Computed values

We ran r2SCAN on GaAlSb₂ in #160 (temperature: 300, carriers: holes, doping: 19) and found that its p-type power factor anisotropy at 300 K (AMSET, best-axis peak over worst-axis value at the same doping) is 1.1, its p-type zT_max at 300 K for an assumed κ_lat is 0.68, its deformation potential E_def of the valence band is 3.0 eV and its ε∞ used in AMSET is 12.5.